Task: estimate the r²SCAN+rVV10 result for LaBiPdS₅ (#59).
Answer: atomic volume 21.9 Å³ per atom

Task: estimate the r²SCAN+rVV10 result for BaIn₂BiSb (#166).
Answer: atomic volume 36.3 Å³ per atom

Task: estimate the r²SCAN result for SrCuIn₅ (#139).
Answer: atomic volume 25.6 Å³ per atom

Q: What does r²SCAN+U give for RbNiO2 (I-42d)?
A: The atomic volume is 16.0 Å³ per atom.